DFT results

amorphous InGaZnO4 of low density (5.24 g/cm³), O atom (bonded to 1 In, 1 Ga and 2 Zn at 1.87 to 2.19 Å), defect-free, quenched sample 2 / HSE06 on r2SCAN geometries (remark: such values missed their lab check; a learned potential made the glass) / C_Q(¹⁷O) -2.40 MHz